Simulation summary

SrCu2GeS3Se (P1)
functional: DFT (PBEsol)
density: 4.568 g/cm³
mean distance to the nearest neighbour: 2.336 Å
lattice constant a: 5.955 Å
lattice constant b: 6.016 Å
lattice constant c: 6.128 Å
mean distance from Cu to its 5 nearest neighbours: 2.521 Å

TiSiC2 (R3m), +2% (0001) biaxial strain
functional: r2SCAN meta-GGA
static dielectric constant: 18.3

InCdLi2 (F-43m)
functional: HSE12
computed band gap: 0.00 eV

PdRh (P-6m2), in the PtPd lattice
functional: HSE06 hybrid DFT
net magnetic moment: 0.99 μB/atom